Simulation summary

orthorhombic SrGdCuTeSe2 [Cmcm, No. 63] / r2SCAN+rVV10 shifted to the HSE06 gap / refractive index at long wavelengths 2.64 / electronic permittivity 6.99 / refractive index at 589 nm 2.94 / birefringence at long wavelengths 0.122 / birefringence at 589 nm 0.185 / onset of direct absorption at 1 per μm 2.36 eV
tetragonal BaCaBiH [P4/nmm, No. 129] / r2SCAN shifted to the HSE06 gap with spin–orbit coupling / refractive index at long wavelengths 2.84 / electronic permittivity 8.04 / refractive index at 589 nm 3.48 / birefringence at long wavelengths 0.149 / birefringence at 589 nm 0.307 / onset of direct absorption at 1 per μm 1.37 eV
triclinic C10H4N2S6 [P-1, No. 2] / r2SCAN+rVV10 shifted to the HSE06 gap / refractive index at long wavelengths 2.18 / electronic permittivity 4.75 / refractive index at 589 nm 2.18 / birefringence at long wavelengths 0.658 / birefringence at 589 nm 0.817 / onset of direct absorption at 1 per μm 1.10 eV
monoclinic Bi2AlTe2BrCl4 [C2/c, No. 15] / r2SCAN+rVV10 shifted to the HSE06 gap / refractive index at long wavelengths 2.65 / electronic permittivity 7.00 / refractive index at 589 nm 3.08 / birefringence at long wavelengths 0.345 / birefringence at 589 nm 0.718 / onset of direct absorption at 1 per μm 2.03 eV
orthorhombic LaMg2NbN4 [Pmn2_1, No. 31] / r2SCAN shifted to the HSE06 gap / refractive index at long wavelengths 2.37 / electronic permittivity 5.60 / refractive index at 589 nm 2.47 / birefringence at long wavelengths 0.082 / birefringence at 589 nm 0.094 / Abbe number 18
monoclinic Na3ScAs2Se6 [C2/m, No. 12] / r2SCAN shifted to the HSE06 gap / refractive index at long wavelengths 3.22 / electronic permittivity 10.3 / refractive index at 589 nm 4.13 / birefringence at long wavelengths 0.533 / birefringence at 589 nm 1.302 / onset of direct absorption at 1 per μm 2.34 eV
hexagonal Pr3WO6Cl3 [P6_3/m, No. 176] / r2SCAN shifted to the HSE06 gap / refractive index at long wavelengths 2.09 / electronic permittivity 4.36 / refractive index at 589 nm 2.13 / birefringence at long wavelengths 0.083 / birefringence at 589 nm 0.094 / Abbe number 35
hexagonal Ba3SbBO3 [P6_3/mmc, No. 194] / r2SCAN+rVV10 shifted to the HSE06 gap / refractive index at long wavelengths 2.27 / electronic permittivity 5.17 / refractive index at 589 nm 2.54 / birefringence at long wavelengths 0.054 / birefringence at 589 nm 0.074 / onset of direct absorption at 1 per μm 2.50 eV
monoclinic Sr2CmNbO6 [P2_1/c, No. 14] / r2SCAN shifted to the HSE06 gap / refractive index at long wavelengths 2.05 / electronic permittivity 4.22 / refractive index at 589 nm 2.11 / birefringence at long wavelengths 0.010 / birefringence at 589 nm 0.011 / Abbe number 27
trigonal Li3LaBi2 [P-3m1, No. 164] / r2SCAN shifted to the HSE06 gap / refractive index at long wavelengths 3.77 / electronic permittivity 14.2 / refractive index at 589 nm 3.99 / birefringence at long wavelengths 0.032 / birefringence at 589 nm 0.447 / onset of direct absorption at 1 per μm 1.10 eV
TlGeVI6 [P312] / r2SCAN+U+rVV10 shifted to the HSE06 gap / refractive index at long wavelengths 2.93 / electronic permittivity 8.59 / refractive index at 589 nm 2.56 / birefringence at long wavelengths 0.378 / birefringence at 589 nm 0.022 / onset of direct absorption at 1 per μm 0.76 eV
tetragonal RbGdF4 [P4/mmm, No. 123] / r2SCAN shifted to the HSE06 gap / refractive index at long wavelengths 1.48 / electronic permittivity 2.20 / refractive index at 589 nm 1.49 / birefringence at long wavelengths 0.007 / birefringence at 589 nm 0.007 / Abbe number 110
tetragonal KNaHgTe2 [I-4m2, No. 119] / r2SCAN+rVV10 shifted to the HSE06 gap / refractive index at long wavelengths 2.83 / electronic permittivity 7.99 / refractive index at 589 nm 3.44 / birefringence at long wavelengths 0.413 / birefringence at 589 nm 0.290 / onset of direct absorption at 1 per μm 0.93 eV
tetragonal AlTaO4 [I4_1md, No. 109] / r2SCAN shifted to the HSE06 gap / refractive index at long wavelengths 2.04 / electronic permittivity 4.15 / refractive index at 589 nm 2.08 / birefringence at long wavelengths 0.085 / birefringence at 589 nm 0.088 / Abbe number 35
monoclinic Na3MnNp2Se6 [C2/m, No. 12] / r2SCAN+rVV10 shifted to the HSE06 gap / refractive index at long wavelengths 2.63 / electronic permittivity 6.93 / refractive index at 589 nm 2.20 / birefringence at long wavelengths 0.459 / birefringence at 589 nm 0.206 / onset of direct absorption at 1 per μm 1.56 eV
garnet-type Na3Li3Fe2F12 / r2SCAN+U shifted to the HSE06 gap / refractive index at long wavelengths 1.43 / electronic permittivity 2.04 / refractive index at 589 nm 1.44 / Abbe number 54 / onset of direct absorption at 1 per μm 5.44 eV / computed onset above band gap 0.02 eV